Computed values

amorphous indium zinc oxide with an atomic In:Zn ratio of 2:1, In atom (bonded to 5 O; 3.29 Å from the defect) at interstitial H (charge -1; as H on metal; nearest metals Zn at 1.6 Å, Zn at 2.4 Å, In at 2.7 Å, In at 3.3 Å and In at 3.4 Å) by LAK on r²SCAN geometries (remark: such values missed their lab check, which had only other elements; a learned potential made the glass; usually not the lowest form at this charge) => indium-115 quadrupolar coupling C_Q 200 MHz